First-principles data

Task: estimate the PBEsol result for the (11-20) RbLi2BiCl6 surface in R-3, rhombohedral (film thickness 9.9 Å).
Answer: mean nearest-neighbour (NN) spacing 2.520 Å, slab thickness between the outermost nuclei 8.684 Å and minimum nearest-neighbour distance 2.247 Å

Task: estimate the r2SCAN result for the (110) AgCuIn2Bi2 surface in F222, orthorhombic (film thickness 4.8 Å).
Answer: mean nearest-neighbour (NN) spacing 2.696 Å, slab thickness between the outermost nuclei 3.458 Å and minimum nearest-neighbour distance 2.619 Å